{"compound": "α-cristobalite SiO2(101) with 4.9 NH2 per nm²", "system": "band of the Hf-N stretch of N bonded to two C and Hf (mixed with the rock of CH3 bonded to C; rock of CH3 bonded to N; the higher in wavenumber of 2 such; 2 modes per cell) at the reacting site after the step N-H* + Hf(NEtMe)4 → N-Hf(NEtMe)3* + HNEtMe, 1.6 nm² cell", "method": "rev-vdW-DF2", "remark": "one of several forms of this termination; the product may have lower forms", "average length of the bonds undergoing the stretching vibration [Å]": 2.073}
{"compound": "Si(100)-(2×1), with one OH and one H on each dimer, and every OH on the same side of the row", "system": "band of the Si-O stretch of OH bonded to Si (mixed with the motion of the slab's own bonds; 4 modes per cell), 1.2 nm² cell", "method": "r²SCAN+rVV10", "average length of the bonds undergoing the stretching vibration [Å]": 1.667, "Cartesian interatomic force constant along the bond [eV/Å²]": 23.5}